DFT results

When a (10-11) slab of RhPt4 [R-3m] (thickness t = 9.5 Å) is calculated with HSE06, the WF is 5.50 eV. When Hf4VGa3 [I4/mcm] is calculated with HSEsol, the DOS near EF (about ±0.4 eV) is 0.715 states/eV per atom. We ran r2SCAN+rVV10 on a (110) slab of MoPtPdNi [P4mm] (thickness t = 3.8 Å) and found that its specific surface energy is 2.62 J/m2. We ran r²SCAN on Zr2CoGa [P21/m] and found that its volume per atom is 17.9 Å³ per atom. We ran r²SCAN on a substitutional As impurity at the Se site (As_Se) (5-fold site) in MnSe [Amm2] (substitution level 1/12) and found that its total magnetic moment per cell is 1 μ_B and its largest local spin magnetic moment μ_spin is 4.361 μ_B. We ran TM on NbIr3 [P63/mmc] and found that its DOS near EF (about ±0.2 eV) is 0.373 states/eV per atom. When Cs2Tl3I5 [C2/m] is calculated with HSE06, the heat of formation is -1.17 eV atom⁻¹. We ran HSE06 on a (010) slab of CaO2 [C2/c] (thickness t = 3.5 Å) and found that its conduction band minimum below the vacuum level is 1.65 eV. When Ti4Ir7Si6 [Im-3m] is calculated with optPBE-vdW, the DOS near EF (about ±0.4 eV) is 0.712 states/eV per atom. When a thin (100)-oriented layer of FeRh2Ge (thickness t ≈ 8 Å (ordered-cell indices), Co substitution at the outermost Fe sites) is calculated with PBEsol, the magnetization M is 0.75 μB per atom. We ran r²SCAN on La4BiAs2 [P21/m] and found that its DOS near EF (about ±0.4 eV) is 0.745 states/eV per atom. When TaCu2Co3Al3 [Amm2] is calculated with MACE-MPA-0 (machine-learned potential), the heat of formation is -0.23 eV atom⁻¹. We ran HSE06 on a (10-10) slab of ScAg2InO4 [P-3m1] (thickness t = 14.0 Å) and found that its ⟨dNN⟩ is 2.077 Å, its film thickness (nucleus to nucleus) is 13.31 Å and its minimum interatomic distance is 2.013 Å. We ran LAK on a neutral Pt vacancy (next to 9 Pt and 3 W) in WPt5 [R32] (24-atom cell, W-rich) (remark: doubtful: it includes the strain energy of another functional's geometry) and found that its formation energy E_f is 0.42 eV. When a (100) slab of TaCo3 [I4/mmm] (thickness t = 3.6 Å) is calculated with PBEsol, the theoretical energy band gap is 0.00 eV. When a substitutional O impurity at the S site (O_S) in NiAs-type TiS (substitution level 1/18) is calculated with HSE06, the DOS near EF (about ±0.4 eV) is 0.379 states/eV per atom. When the (100) surface of InAlSe2 [C2/c] (12.0 Å film) is calculated with PBEsol, the specific surface energy is 0.13 J/m2. We ran MACE-MPA-0 (machine-learned potential) on a (100) slab of Cu2GeS3 [Imm2] (thickness t = 5.6 Å) and found that its specific surface energy is 0.38 J/m2. We ran HSE06 on a (001) slab of InRhO3 [Pnma] (thickness t = 5.3 Å) and found that its ionization potential (IP) is 6.27 eV. When HfZr2S2Te3Se [Cm] is calculated with rVV10, the volume per atom is 28.5 Å³ per atom. We ran LAK on AgAlSe2 [P42/m] (remark: doubtful: it includes the strain energy of another functional's geometry) and found that its heat of formation is -0.68 eV atom⁻¹. We ran r²SCAN on ScNbGe [I4/mmm] and found that its DOS near EF (about ±0.2 eV) is 0.977 states/eV per atom. When Pb substituting for Sb in La3CSb [P63/mmc] (1 in 6) is calculated with r2SCAN+rVV10, the DOS near EF (about ±0.4 eV) is 0.778 states/eV per atom. We ran PBEsol on a (101) slab of Ti4NiBi2 [I4/mcm] (thickness t = 10.8 Å) and found that its WF is 3.81 eV. When a neutral Sb-site vacancy (V_Sb) (site 2 of 3) in In4Ga2As3Sb3 [P3m1] (36-atom supercell, elemental reference states) is calculated with r²SCAN (remark: doubtful), the formation energy E_f is 2.04 eV. When a (100) slab of Fe2Co5Si [Pbam] (thickness t = 4.8 Å) is calculated with r²SCAN, the ⟨dNN⟩ is 2.343 Å, the film thickness (nucleus to nucleus) is 4.152 Å and the minimum interatomic distance is 2.311 Å. We ran r2SCAN-L on a thin (010)-oriented layer of TiIr (thickness ≈ 8 Å, indexed as {110} in the underlying tetragonal cell, Co substituted for the outermost Ir) and found that its DOS near EF (about ±0.2 eV) is 1.130 states/eV per atom. When a (11-20) slab of YInSn [P3m1] (thickness t = 11.4 Å) is calculated with HSE06, the WF is 4.01 eV. We ran r²SCAN on a neutral Ge-site vacancy (V_Ge) in Cu5Ge [R32] (24-atom supercell) and found that its average displacement of first-nearest-neighbor atoms away from the defect site is -0.043 Å and its largest host-atom relaxation distance is 0.059 Å. When a thin (100)-oriented layer of Au6AgIn2 (thickness ≈ 9 Å, Sn substituted for the outermost In) is calculated with HSEsol, the WF is 4.55 eV. We ran HSE06 on a substitutional Au impurity at the Hg site (Au_Hg) (4-fold site) in Cs5Hg19 [I4/m] (substitution level 1/19) and found that its DOS near EF (about ±0.4 eV) is 0.320 states/eV per atom. When a substitutional Zn impurity at the C site (Zn_C) in CN [Pnnm] (substitution level 1/16) is calculated with r2SCAN+rVV10, the theoretical HOMO-LUMO energy gap ΔEHL is 1.673 eV.